DFT results

formula & case & method & remark & E$_{def}$(surface) [eV] & ΔE$_{def}$ of the adsorbate [eV] & interaction energy of the strained adsorbate and surface in the distortion/interaction analysis [eV] & adsorption energy contribution from nonlocal vdW correlation [eV] \\
\hline
RuCpEt(CO)2 adsorbed on amorphous SiO2 with 4.1 OH per nm² & molecular adsorbate, areal density 0.69 nm⁻² & r2SCAN+rVV10 & one small patch, and a learned potential made the glass; the surface is metastable, as it has a lower form & 0.06 & 0.03 & -1.06 & -0.65 \\